## orthorhombic K2S3(100)/rhombohedral B(11-20) stack
r²SCAN+rVV10 with HSE06 band edges results
valence band offset E_v(K2S3) − E_v(B): -1.27 eV
conduction band offset E_c(K2S3) − E_c(B): -0.96 eV

## rhombohedral MgCN2(01-12)/orthorhombic SrCaGe(001) stack
r²SCAN+rVV10 with HSE06 band edges results
valence band offset E_v(MgCN2) − E_v(SrCaGe): -3.24 eV
conduction band offset E_c(MgCN2) − E_c(SrCaGe): 0.93 eV